Y2Pd3Ga4 (space group Cmce, no. 64); r²SCAN; color coordinate L*: 80; CIE 1976 a* coordinate: 3; CIELAB yellow-blue coordinate b*: 10; chroma C*: 10
FePt (space group I41/amd, no. 141); r²SCAN; color coordinate L*: 80; CIE 1976 a* coordinate: 3; CIELAB yellow-blue coordinate b*: -3; chroma C*: 4
YCoRhSi2 (space group I-4m2); r²SCAN; color coordinate L*: 73; CIE 1976 a* coordinate: 4; CIELAB yellow-blue coordinate b*: 3; chroma C*: 4
La2ScMg (space group P4/mmm); r²SCAN; color coordinate L*: 82; CIE 1976 a* coordinate: 5; CIELAB yellow-blue coordinate b*: 2; chroma C*: 5